Calculated properties

[r2SCAN+rVV10] single Pd adatom at a close-packed step of fcc Co(100) (remark: this method missed its lab check on barriers): terrace hopping barrier, upper terrace = 0.611 eV, activation energy for adatom hopping along the foot of the step = 0.272 eV, Ea for step descent by hopping (initial state at the upper step edge) = 0.858 eV, Ehrlich–Schwoebel barrier for hopping (step-descent saddle energy minus terrace saddle energy) = 0.229 eV, exchange barrier for interlayer transport down the step, measured from the upper-edge site = 0.774 eV, ESB for descent by exchange (descent transition state relative to terrace transition state) = 0.145 eV
[GGA-PBEsol] Al monomer at a close-packed step on Ag(100) (remark: the same calculation in r2SCAN+rVV10 missed its lab check on barriers): terrace hopping barrier, upper terrace = 0.667 eV, activation energy for adatom hopping along the foot of the step = 0.449 eV, Ea for step descent by hopping (initial state at the upper step edge) = 0.847 eV, Ehrlich–Schwoebel barrier for hopping (step-descent saddle energy minus terrace saddle energy) = 0.257 eV, exchange barrier for interlayer transport down the step, measured from the upper-edge site = 0.274 eV, ESB for descent by exchange (descent transition state relative to terrace transition state) = -0.317 eV